Computed values

Rh2MnSb [I4/mmm]; r2SCAN; formation enthalpy -0.5 eV per atom
Mg3Ag2Hg [P4/mmm]; r2SCAN+rVV10; formation enthalpy -0.2 eV per atom
In4Sn3O12 [P-1]; r2SCAN; formation enthalpy -1.8 eV per atom
intermetallic Mg₆AgGa₅ [Cmmm, orthorhombic]; r2SCAN; formation enthalpy -0.1 eV per atom
Ba₂₄Sr₇GeO₃₂ [R3m, rhombohedral]; r2SCAN; formation enthalpy -2.7 eV per atom
chalcopyrite magnesium germanium arsenide; r2SCAN; formation enthalpy -0.4 eV per atom
ordered CdSiAs₁.₅P₀.₅ [C2, monoclinic]; r2SCAN; formation enthalpy -0.2 eV per atom
brannerite-type zinc metavanadate; r2SCAN; formation enthalpy -2.3 eV per atom
Zr4NiIr [I422]; r2SCAN; formation enthalpy -0.5 eV per atom
hafnium silver nitride Hf₂AgN [P6₃/mmc, hexagonal]; r2SCAN; formation enthalpy -0.9 eV per atom
scandium titanium nitride ScTiN₂ [R3̄m, rhombohedral]; r2SCAN; formation enthalpy -2.1 eV per atom
intermetallic Sc₃TcGa₂ [P3̄m1, trigonal]; r2SCAN; formation enthalpy -0.6 eV per atom
intermetallic HfBeBi [Cmcm, orthorhombic]; r2SCAN+rVV10; formation enthalpy -0.3 eV per atom
Hf3Ni4Ge2As2 [Immm], no spin; r2SCAN+rVV10; formation enthalpy -0.7 eV per atom
Mn3Pd5Sn2 [R-3m]; r2SCAN; formation enthalpy -0.5 eV per atom
AcSiSe₃ [P2₁/c, monoclinic]; r2SCAN+rVV10; formation enthalpy -1.5 eV per atom
Ag3CuS2 [I41/a]; HSE06; formation enthalpy -0.2 eV per atom
ordered Sc₂Te₂.₅Se₀.₅ [C2/m, monoclinic]; r2SCAN+rVV10; formation enthalpy -1.4 eV per atom
potassium cobalt oxide K₂CoO₂ [P2₁/c, monoclinic]; r2SCAN+U; formation enthalpy -1.4 eV per atom
ZnAlON [Pmc2₁, orthorhombic]; r2SCAN; formation enthalpy -1.7 eV per atom
SrO2 [Immm]; HSE06; formation enthalpy -1.9 eV per atom [experimental value: SrO2 (I4/mmm): formation enthalpy = -633.4 kJ/mol (298 K)]
calcium ruthenium phosphide Ca₅Ru₁₉P₁₂ [P6̄2m, hexagonal]; r2SCAN; formation enthalpy -0.8 eV per atom
intermetallic Sr₂Au₃Sn₅ [Cmc2₁, orthorhombic]; r2SCAN+rVV10; formation enthalpy -0.5 eV per atom
intermetallic Nb₅W₄ [P3̄m1, trigonal]; r2SCAN; formation enthalpy 0.0 eV per atom
chromium uranium selenide CrUSe₄ [P2₁/m, monoclinic]; r2SCAN+rVV10; formation enthalpy -1.0 eV per atom
scandium iron carbide Sc₂FeC₂ [C2/m, monoclinic]; r2SCAN; formation enthalpy -0.5 eV per atom
Co14Ni [P42/mnm], no spin; r2SCAN; formation enthalpy 0.7 eV per atom
intermetallic Ni₄Ir₃ [I4/mmm, tetragonal]; r2SCAN; formation enthalpy 0.1 eV per atom
K2Si2O5 [C2/c]; r2SCAN; formation enthalpy -2.7 eV per atom [experimental value: K2Si2O5 (phase not stated): formation enthalpy = -593.5 kcal/mol (298 K, crystalline, from the elements)]
Zr₂TiGeO₈ [P2, monoclinic]; r2SCAN; formation enthalpy -3.1 eV per atom
vanadium indium carbide V₂InC [P6₃/mmc, hexagonal]; r2SCAN; formation enthalpy -0.4 eV per atom
β-PtO2 [Pnnm]; r2SCAN+rVV10; formation enthalpy -0.7 eV per atom [experimental value: PtO2 (phase not stated): formation enthalpy = -134 kJ/mol, or -0.464 eV/atom (298 K)]